Calculated properties

| crystal | system | theory | remark | shortest bond length Ni-Al [Å] | longest bond length Ni-Al [Å] | shortest bond length Ni-Ni [Å] | longest bond length Ni-Ni [Å] | bond length Ni-Si (to the adsorbate) [Å] |
|---|---|---|---|---|---|---|---|---|
| bare NiAl (110) substrate | surface Ni atom (bonded to 6 Al and 4 Ni, and to Si of the adsorbate; 0.1 Å below the adsorbate-free surface's top heavy atom) beside reacted SiBr4 (split into Br3Si (on Al and Ni) and Br (on Al and Ni)), coverage 1.08 per nm² | r2SCAN+rVV10 | other products may be lower | 2.44 | 2.52 | 2.80 | 2.94 | 2.17 |